Al4NPAs2 (Cm), ε_biax = +3% in the (001) plane, all other strains zero
functional: MACE-MPA-0 (machine-learned potential)
total energy per atom referenced to zero strain: 18.54 meV per atom
mean in-plane stress (negative in compression): 4.899 GPa

GeSnZr2O6 (P4/mmm), at a pressure of 4 GPa
functional: DFT-PBEsol
calculated energy band gap: 1.55 eV

ZnNi2O4 (Fd-3m), no spin
functional: DFT-PBE
remark: doubtful: it includes the strain energy of another functional's geometry
ΔE relative to the ferromagnetic (FM) start: 123.6 meV per Ni atom

CuInAsCl, sheet
functional: DFT-PBE
remark: doubtful
D(E) averaged from about 0.2 eV below to about 0.2 eV above EF: 0.503 states/eV per atom